Simulation summary

## orthorhombic CdFe$_2$Tm$_6$ in Immm, orthorhombic
r²SCAN results
mean atomic volume: 24.3 Å3/atom

## 4H-CdBr$_2$(0001) [4H polytype]/cubic indium phosphide (111)B junction
r²SCAN+rVV10 results
ideal work of separation: 0.243 J m⁻²
shortest distance across the interface: 3.29 Å
interface dipole: -0.364 eV